Simulation summary

KGaSe2 [C2/c], (001) surface, 10.7 Å film by PET-OMat-S (machine-learned potential) -> surface energy per unit area 0.26 J/m²
InTi2 [Cmcm], (001) surface plane, 12.0 Å thick by r2SCAN -> electronic density of states near the Fermi level (within about 0.2 eV) 1.349 states/eV per atom
AgNa2Cl3 [Immm] by HSE06 -> theoretical minimum direct band gap 4.527 eV
AlZnY2 [Amm2], neutral Y(i) center, 24-atom supercell, referenced to the pure elements by r2SCAN+D3(BJ) -> energy of formation 2.19 eV
Ga4Ba [I4/mmm] by PBEsol (remark: doubtful) -> electronic density of states near the Fermi level (within about 0.4 eV) 0.258 states/eV per atom
VNiGe [P21/m], (010) surface, 8.1 Å film by r2SCAN+rVV10 -> surface energy per unit area 2.39 J/m²
MoNbN [P4/nmm] by LDA -> electronic density of states near the Fermi level (within about 0.2 eV) 0.310 states/eV per atom
NbVC [C2/m], (010) surface, 4.5 Å film by HISS -> E_vac − E_F 3.47 eV